First-principles data

According to B3LYP, Ag5PO4F2 (Amm2) has a calculated smallest direct gap of 2.338 eV.
According to r2SCAN0, Mg8SeTe7 (Pmm2) has a calculated smallest direct gap of 4.032 eV.